Computed values

| Formula | Symmetry | Method | Remark | Top optical phonon [cm-1] |
|---|---|---|---|---|
| FeLa$_{3}$O$_{7}$ | #63 | r2SCAN+U | without LO-TO splitting | 537 |
| Ag$_{2}$SrF$_{4}$ | #12 | r2SCAN meta-GGA | has imaginary modes; without LO-TO splitting | 366 |
| Ba6Sc2W3O18 | R-3m | r2SCAN meta-GGA | without LO-TO splitting | 859 |
| VNbO$_{4}$ | #109 | PBEsol+U | without LO-TO splitting | 803 |